When NaGaSn2Cl6 in #146 is calculated with r²SCAN+rVV10, the electron effective mass is 1.50 mₑ.
We ran r²SCAN+rVV10 on FrLaZnSe3 in #63 and found that its electron effective mass is 0.34 mₑ.